Computed values

At the DFT (r2SCAN) level, Sn3SiC2 [P1] shows a volume per atom of 19 Å^3/atom.
According to SevenNet-l3i5 (machine-learned potential), La4YSe5 [I4/m, #87] has a volume per atom of 28 Å^3/atom.
At the hybrid DFT (HSE06) level, Zn3CdO8 [R-3] shows a volume per atom of 10 Å^3/atom.
According to hybrid DFT (HSE06), Na2ThAg2Se4 [C2/m, #12] has a volume per atom of 26 Å^3/atom.
At the DFT (r2SCAN) level, CsAlBiH [P3m1, #156] shows a volume per atom of 30 Å^3/atom.
According to hybrid DFT (HSE06), Cs2PdTeO6 [P-3m1, #164] has a volume per atom of 20 Å^3/atom.
According to DFT (r2SCAN), Mg2Sc2Cu [I4/mmm] has a volume per atom of 21 Å^3/atom.
At the hybrid DFT (HSE06) level, SrCa3Y2O6 [Cm, #8] shows a volume per atom of 14 Å^3/atom.
According to hybrid DFT (HSE06), Zr4WGe3 [I4/mcm] has a volume per atom of 18 Å^3/atom.
According to DFT (r2SCAN), HfTiGe [I4/mmm, #139] has a volume per atom of 18 Å^3/atom.
At the SevenNet-0 (machine-learned potential) level, CeTeF [P4/nmm, #129] shows a volume per atom of 23 Å^3/atom.
At the DFT-PBEsol level, Cs3K2CuSb2 [C2/m, #12] shows a volume per atom of 39 Å^3/atom.
At the DFT (r2SCAN) level, Ti4Ir2Co [R-3m] shows a volume per atom of 16 Å^3/atom.
According to hybrid DFT (HSE06), Hg2Zn3S4Se [I-4m2, #119] has a volume per atom of 23 Å^3/atom.
At the hybrid DFT (HSE06) level, SnSeO5 [C2/c] shows a volume per atom of 15 Å^3/atom.
At the DFT-PBEsol level, PdCuO2 [R-3m, #166] shows a volume per atom of 11 Å^3/atom.